Computed values

Formula  Symmetry  Functional  Volume per atom [A^3/atom]
orthorhombic TmAg4Al  Cmc21  r²SCAN  18.4